Computed values

crystal  symmetry  case  theory  remark  result
O interstitial in 3:1:1 (In:Ga:Zn) amorphous In-Ga-Zn oxide  -  at a site where it rests at charge 0 as a peroxide ion, with O bonded to In at 2.16 Å, In at 2.26 Å, In at 2.42 Å, and O bonded to In at 2.23 Å, In at 2.30 Å, In at 2.35 Å, Fermi level at the conduction band minimum, against ½O2  r²SCAN  a learned potential made the glass; not checked against measurements, and a related check on crystals missed; one site in one model  defect formation energy, q = 0 0.54 eV; defect formation energy, q = -2 0.02 eV
beta-silicon nitride  -  H on the N site (H(N)), site: N 2c (3-fold axis), charge state: +2, 1E20 defects/cc, w/o free-carrier scattering, directional avg.  HSE06 (partly with r2SCAN force constants) + T-matrix and Boltzmann transport  the same calculation in r2SCAN missed its lab check on dopants that give free carriers; the defect's scattering is probably a little low; this method makes the pure crystal's conductivity far too high; rough, as a distortion around the defect is nearly unstable  κ_lat at 300 K with the defect modeled as a pure force-constant perturbation 93.3 W/m·K
pristine Mo(110)  -  C atom (in C4H9S; bonded to 2 H and 2 C; the higher in binding energy of 2 such) of reacted BuSH (split into C4H9S (on Mo) and H (on Mo)), adsorbed at a surface density of 0.89 × 10¹⁴ per cm²  r2SCAN on r2SCAN+rVV10 geometries  other products may be lower  net Bader charge of the carbon atom in the ground state 0.06 e; q_Bader(C) with the core hole (hole charge included) -1.05 e; ΔN_Bader of the adsorbate (core-hole state minus ground state, overestimates charge transfer) 0.47
substrate-free Hf₀.₅Zr₀.₅O₂ film with a thickness of 6 cation layers, cut parallel to the (100) plane of the polar Pca21 crystal  -  bare slab in a 1×2 supercell, with c as the polar axis and Hf planes alternating with Zr planes  r2SCAN+rVV10  not checked against measurements  effective CN in cation plane 1, counted from the surface toward which the polarization points 4.8; effective CN in cation plane 2, counted from the surface toward which the polarization points 6.1; effective CN in cation plane 3, counted from the surface toward which the polarization points 6.5; effective CN in cation plane 4, counted from the surface toward which the polarization points 6.5; effective CN in cation plane 5, counted from the surface toward which the polarization points 6.1; effective CN in cation plane 6, counted from the surface toward which the polarization points 4.8
m-hafnium oxide  -  Si-H pair (Si(Hf)–Hᵢ), charge +1, C1 symmetry, local vibrational mode: the highest of 6, mainly a stretch of O-H  r²SCAN  rough, as the stretch pulls hard on its neighbours  change in harmonic wavenumber upon deuteration at the defect's H site -888.2 1/cm; ν(H)/ν(D) (harmonic, H → D at the defect) 1.372; harmonic wavenumber shift Δν for ¹⁸O-for-¹⁶O substitution at one oxygen atom 0.99 Å from the defect's hydrogen -11.0 1/cm
pristine W(110)  -  intact adsorbed CO, adsorbed at a surface density of 0.88 × 10¹⁴ per cm²  r2SCAN on r2SCAN+rVV10 geometries  -  Φ (with adsorbate) 5.03 eV
Si-N cleavage by F⁻(aq) + NH₄⁺(aq) in Si(NHSiH₃)₂(OH)-NHSiH₃ (SiN cluster model)  -  3 additional explicit water molecules, 1 M preassociated etchant, associative pathway  LC-ωPBE-D3(BJ)/SMD//B3LYP-D4  this method missed its lab check; the change with temperature is unreliable; a lower path may exist; ωB97M-V's Si-N barriers are far below those from measured etch rates  per-bond log10 TST rate (rate in s⁻¹) for 1 M preassociated etchant at T = 80 °C -1.2
4H-silicon carbide  -  Cl on the C site (Cl(C)), hexagonal C site, spin moment 1 μB in charge state +2 and 0 μB in charge state +1  HSE  the spin is unsure; such energies were too low in their lab check  vertical luminescence energy for conduction-band electron capture, initial defect charge +2 0.64 eV; Franck-Condon photoionization energy for electron release from charge +1 1.38 eV; vertical emission energy for radiative capture of a hole by the defect in charge state +1 1.76 eV; vertical hole photoionization energy of the defect in charge state +2 2.50 eV
H + Br system (two neutral atoms in free space)  -  zero of energy at infinitely separated atoms, lowest electronic state obtained  scalar-relativistic ωB97M-V  not checked against measurements  interaction energy at a separation of 1.2 Å -3.071 eV
NiSi (nickel monosilicide)  No. 62  exchange of a host Si atom with a neighboring Si vacancy, jump distance 3.16 Å, fractional displacement (-0.5, 0, 0.33)  PBEsol + a wind-force scattering model  the same calculation in r2SCAN missed its lab check; its sign is often wrong in transition metals  electron-wind coefficient K = Z*_wind ρ for current along the jump (negative for a push along the electron flow) -33 uOhm cm
bare α-Al2O3(0001)  -  ordered monolayer of the thiol C11H24OS (R-SH → RS* + H*, R = 11-hydroxyundecyl, H* on a surface anion), 2.56 molecules per nm², 1 per cell  optB88-vdW on rev-vdW-DF2 geometries  this kind of calculation missed its lab check; such changes were mostly too negative  work function shift ΔΦ on coating (vacuum-level step, excluding band bending) 0.49 eV
WSi₂ (tungsten disilicide)  No. 139  W-site Nb at a (110) planar stacking fault (SF), fault vector 1/4[11̄1]  r²SCAN  -  Bader charge of Nb at the site nearest the fault plane 0.76 e; nearest-neighbour distance of Nb at the site closest to the fault plane 2.595 Å; Bader charge on Nb in the bulk-like region far from the fault 0.76 e; shortest interatomic distance to Nb at a site far from the fault 2.616 Å; relaxation volume far from the fault 3.1 Å3
aqueous cleavage of the Zn-O bond of Zn(OH)(H2O)2-OGa(OH)2(H2O) (a cluster model of an oxide of In, Ga, Zn or Sn, such as IGZO or ITO) by oxalic acid  -  microsolvated by 3 extra waters, 1 mol/L etchant, metal binds the entering ligand first  ωB97M-V/SMD//B3LYP-D4  this method missed its lab check; includes the metal's uptake of water; the metal may hold too few waters; forms with a further bridge, which can be much lower, were left out  electronic energy of the fourth transition state (Zn–O bond breaking) with respect to the isolated reactants -124.8 kJ mol⁻¹; electronic energy of the post-reactive complex measured from the reactants at infinite separation -143.7 kJ mol⁻¹
the gas-phase dissociative ionization e⁻ + Ag(PF3) → Ag + PF3⁺ + 2 e⁻  -  -  ωB97M-V//ωB97X-D3(BJ)  not checked against measurements  0 K thermochemical threshold energy 11.44 eV
gaseous ZnCl(NCO)  -  -  PBE0-D3(BJ)  -  electric dipole moment 1.32 D; energy of the highest occupied molecular orbital -8.64 eV; calculated frontier orbital energy gap 7.11 eV; zero-point vibrational energy (ZPVE) 38.2 kJ mol⁻¹; molar entropy under standard conditions of pressure, 298 K 327 J/(mol K); harmonic vibrational frequency of the most intense IR band 2372 1/cm
wurtzite-type AlN with indium substituted on 4.17% of the cation sites  -  zero stress, one Al₄₆In₂N₄₈ SQS supercell, coherent switching path through the planar layered-hexagonal structure  r²SCAN  the same calculation in r2SCAN+rVV10 missed its lab check; real films switch at far lower fields  E_c,int from the path's maximum slope, forward direction 33.8 MV/cm; homogeneous-switching coercive field from the path's steepest slope, backward 33.8 MV/cm
Si₂H₆ on Ru(0001) in the presence of preadsorbed acac (2.5 ligands/nm²)  -  1.59 nm² cell, acac: acetylacetonate  rev-vdW-DF2  an adsorbate has partly split; an adsorbed state may be short-lived; it may split as it lands  smallest bond length between Si of the adsorbate and Ru of the surface 2.33 Å; smallest bond length between H of the adsorbate and Ru of the surface 1.68 Å; r_max(Si–H), adsorbate-internal bonds 1.84 Å; Si–Si bond distance in the adsorbate 2.78 Å
InGaZnO₄ (IGZO)  No. 10  Zn monovacancy (V(Zn)), Ga and Zn ordered in rows, charge -1, spin 1/2, about Cs symmetry, nucleus: In with 6 O at 2.13 to 2.23 Å, 2.21 Å from the atom with the most spin, mean of 2 alike  r2SCAN on HSE06 geometries  this charge is never the stable one  quadrupolar coupling constant C_Q of ¹¹⁵In 183 MHz; local spin population from Voronoi analysis -0.006 electrons
CdTe (cadmium telluride)  No. 216  intrinsic-type stacking fault on the (111) plane, 3% compressive strain normal to the plane, including the work done against the constant normal stress, periodic repeat of 51 Å  r²SCAN  not checked against measurements; a shift away from the gap comes only from the repetition  calculated decrease in band gap -0.017 eV; valence band edge shift with respect to the perfect crystal -0.007 eV; conduction band minimum relative to that of the pristine bulk 0.010 eV
pristine NiAl(110)  -  HfCl4 adsorbed on a full inhibitor layer of aniline (bound by aniline → C6H6N* + ½ H2; 4.3 per nm²), at a gas pressure of 10 Pa, in a 0.92 nm² simulation cell  transition-state theory on rev-vdW-DF2//r2SCAN+rVV10  not checked against measurements; with estimated vibrations  log₁₀ of the equilibrium fractional surface coverage of the undissociated molecule at 250 °C, reactions excluded -10.5
sublimation Ti2(OiPr)4Cl4(s) → Ti2(OiPr)4Cl4(g)  -  molecular crystal, SG P21/c, 2 f.u./primitive cell  r2SCAN-D4//rev-vdW-DF2  the same calculation in rev-vdW-DF2 missed its lab check on differences between like compounds  static sublimation energy without vibrational contributions 120.9 kJ mol⁻¹; molar enthalpy of sublimation at T = 298 K 116.9 kJ mol⁻¹; ΔE_disp (D4 part of the static sublimation energy) 75.5 kJ mol⁻¹
outdiffusion of atomic hydrogen at the aluminum/iridium-terminated IrAl(110) surface  -  2.0 H atoms/nm², from the lowest-energy site at a depth of 2.15–4.3 Å to the lowest-energy site within 2.15 Å below the surface  rev-vdW-DF2  not checked against measurements  overall activation energy (no ZPE) 0.30 eV; ΔE_ZPE (transition state minus initial state) -0.01 eV; rate prefactor ν at 300 °C 8e+12 s⁻¹
gaseous TeOF4⁺  -  doublet, cation of: tetrafluorooxotellurium  ωB97X-D3(BJ)  -  largest ∠F–Te–O 125 °
MgCl₂(s)  R-3m  etch reaction MgCl2(s) + 2 N2H4(g) → MgCl2(N2H4)2(g)  rev-vdW-DF2//r2SCAN+rVV10  only r2SCAN+rVV10 has a lab check's verdict  overall reaction energy per atom removed -0.11 eV
GaF₃(011̄2) at its fivefold site  -  reaction Ga* + NH3(g) → Ga(NH3)* at a top Ga atom (originally bonded to 5 F), in-plane supercell area: 2.01 nm2  HSE06-D3(BJ)//r2SCAN+rVV10  not checked against measurements  reaction energy ΔE for taking up the ligand -2.41 eV
gas-phase ion-pair formation e⁻ + SeH(SiMe3) → Se(SiMe3)⁺ + H⁻ + e⁻  -  -  PBE0-D3(BJ)//ωB97X-D3(BJ)  not checked against measurements  0 K thermochemical threshold energy 10.99 eV
MoSi₂ (molybdenum disilicide)  No. 139  freestanding 1.81-nm-thick (110)-oriented thin film, 8-monolayer film, J ∥ [11̄0], 300 K  r²SCAN  not checked against measurements  width-normalised ballistic conductance for a chemical potential shift of -0.2 eV 4.23 G₀/nm; width-normalised ballistic conductance for a chemical potential shift of -0.1 eV 3.58 G₀/nm; width-normalised ballistic conductance for a chemical potential shift of +0.1 eV 8.87 G₀/nm; width-normalised ballistic conductance for a chemical potential shift of +0.2 eV 9.57 G₀/nm
amorphous In-Ga-Zn oxide (In:Ga:Zn = 3:1:2)  -  Zn atom (bonded to 4 O at 1.89 to 2.08 Å), defect-free, quenched sample 2  r2SCAN with semicore states  such values missed their lab check; a learned potential made the glass  zinc-67 quadrupolar coupling C_Q -24.3 MHz
amorphous oxide with a metal composition of In:Ga:Zn = 2:1:2  -  O atom (bonded to 3 In and 1 Zn; 3.97 Å from the defect) at interstitial H (charge +1; as a hydroxyl; nearest metals Zn at 2.4 Å, Zn at 2.5 Å, In at 2.8 Å, Ga at 3.0 Å and In at 3.1 Å)  HSE06 on r2SCAN geometries  such values missed their lab check; a learned potential made the glass  ¹⁷O quadrupole coupling C_Q (eQV_zz/h) -1.60 MHz
initially unpassivated copper (100) surface with iodine adsorbed to an areal density of 3.9 atoms/nm²  -  removal of one surface atom as Cu(g), in-plane supercell area: 1.01 nm2  RPBE//r2SCAN+rVV10  not checked against measurements; an upper bound  removal energy at the easiest site found, with any ligands taken from the surface 3.31 eV
amorphous In2O3  -  O atom (bonded to 3 In; 3.03 Å from the defect) at interstitial H (charge -1; as H on metal; nearest metals In at 1.9 Å, In at 2.0 Å, In at 2.9 Å, In at 3.0 Å and In at 3.2 Å)  r²SCAN  not checked against measurements; a learned potential made the glass; usually not the lowest form at this charge; without the cell's charged background, about 0.2 eV higher per unit of positive charge; with the core hole its sign may differ  initial-state ΔBE(O 1s) vs. the O mean in the defect-free film 0.03 eV; O 1s BE shift (initial state only, same atom, defective minus pristine) 0.00 eV
Na + Ca system (two neutral atoms in free space)  -  CM-frame energies, classical scattering off the repulsive wall of the lowest electronic state found  scalar-relativistic ωB97M-V  not checked against measurements  transport cross section at 100 eV 2.96 Å²; transport cross section at 300 eV 1.50 Å²; transport cross section at 1000 eV 0.689 Å²; transport cross section at 3000 eV 0.285 Å²